DFT results

1. cubic NbPtIn in F$\bar{4}$3m: QSGW calculated direct band gap 0.922 eV
2. tetragonal LaCu$_4$Zn$_2$ in I4/mmm: HSE12+SOC electronic density of states near the Fermi level (within about 0.2 eV) 0.349 states/eV per atom